First-principles data

m-hafnium dioxide, Sn–Ti defect pair (Sn_{Hf}–Ti_{Hf}), charge +1, spin 1/2, about C1 symmetry, nucleus: O with 1 Ti at 1.89 Å and 2 Hf at 2.16 to 2.21 Å, 2.58 Å from the atom with the most spin by DD-PBE0 on HSE06 geometries => ¹⁷O isotropic hyperfine coupling constant -15.8 MHz, A_dip(¹⁷O) (A∥ = A_iso + 2A_dip) -16.1 MHz, ¹⁷O nuclear quadrupole coupling e²Qq/h -2.14 MHz, atomic spin population (Voronoi partitioning) 0.097 electrons
ordered Hf0.5Zr0.5O2 (space group Pc), C–Sr defect pair (C_{O}–Sr_{Hf}), polar orthorhombic phase, Hf and Zr in alternate (001) planes, charge -1, spin 1/2, on the O site with 2 Hf and 1 Zr at a mean 2.11 Å, about C1 symmetry, nucleus: O with 1 C at 1.45 Å, 2 Zr at 2.27 to 2.28 Å and 2 Hf at 2.28 to 2.60 Å, 1.45 Å from the atom with the most spin by HSE => ¹⁷O isotropic hyperfine coupling constant -9.63 MHz, A_dip(¹⁷O) (A∥ = A_iso + 2A_dip) -14.0 MHz, ¹⁷O nuclear quadrupole coupling e²Qq/h -6.97 MHz, nuclear quadrupole coupling asymmetry η 0.41, atomic spin population (Voronoi partitioning) 0.086 electrons, PAW-sphere s spin population of the atom 0.001 electrons
m-zirconium oxide, Pt-on-Zr substitution, charge +1, spin 1/2, about C1 symmetry, nucleus: O with 3 Zr at 2.03 to 2.18 Å, 3.01 Å from the atom with the most spin by DD-PBE0 on HSE06 geometries => ¹⁷O isotropic hyperfine coupling constant -2.17 MHz, A_dip(¹⁷O) (A∥ = A_iso + 2A_dip) -2.83 MHz, ¹⁷O nuclear quadrupole coupling e²Qq/h -0.89 MHz, atomic spin population (Voronoi partitioning) 0.015 electrons
alpha-Al2O3 (space group R-3c), C on Al's site next to Cl on O's site, charge +1, spin 1/2, about C1 symmetry, nucleus: O with 1 C at 1.40 Å and 3 Al at 1.95 to 2.18 Å, 1.4 Å from the atom with the most spin by r²SCAN on HSE06 geometries (remark: in a test radical the isotropic part was over 25% off the all-electron value) => ¹⁷O isotropic hyperfine coupling constant -30.2 MHz, A_dip(¹⁷O) (A∥ = A_iso + 2A_dip) -10.0 MHz